With r2SCAN ΔSCF on r2SCAN+rVV10 geometries, we obtain for a surface In atom (bonded to 3 P, and to N of the adsorbate; 0.3 Å below the adsorbate-free surface's top heavy atom) beside intact adsorbed SiMe3(NHSiMe3) on clean InP(110) surface (adsorbate coverage of 0.68 per nm²) (remark: its lab check passed, but had no case like this; its calibration, in a metal, may not carry over) a core-level In 3d5/2 binding energy (from the vacuum level of the adsorbate-free surface, calibrated to one measured line) of 449.36 eV.